Simulation summary

Compound; Symmetry; Case; Functional; Remark; E_f [eV]
orthorhombic La2Ti2O7; Cmc21; neutral O self-interstitial (O_i), 44-atom host supercell, chemical potentials taken from the elemental phases; GGA-PBE; doubtful: it includes the strain energy of another functional's geometry; 1.39
ordered Rb0.5K0.5H; R-3m; neutral Rb monovacancy (VRb), 28-atom host supercell, chemical potentials taken from the elemental phases; PBE+D3; doubtful: it includes the strain energy of another functional's geometry; 3.08
antifluorite Li2S; -; neutral Li monovacancy (VLi), 48-atom host supercell, S-rich regime; GGA-PBEsol; -; 1.35
Ge2 Mo1 Si4 W2; Cm; neutral antisite Si on the W sublattice (SiW) (next to 10 Si), 27-atom host supercell, chemical potentials taken from the elemental phases; PET-OMAD-S (machine-learned potential); -; 4.07
Cs1 Nb1 O6 W1; Imma; neutral W monovacancy (VW), 36-atom host supercell, chemical potentials taken from the elemental phases; GGA-PBE; doubtful: it includes the strain energy of another functional's geometry; 18.30
C1 N1 Zr2; P4/mmm; neutral Zr monovacancy (VZr) (next to 2 C and 4 N), 32-atom host supercell, chemical potentials taken from the elemental phases; GGA-PBE; -; 4.94
Nb1 O8 Ti3; Cmmm; neutral Ti monovacancy (VTi) (site 1 of 2), 24-atom host supercell, chemical potentials taken from the elemental phases; GGA-PBEsol; -; 9.84
Ca3 I3 P1; Pm-3m; neutral I monovacancy (VI), 28-atom host supercell, chemical potentials taken from the elemental phases; WC; doubtful: it includes the strain energy of another functional's geometry; 3.59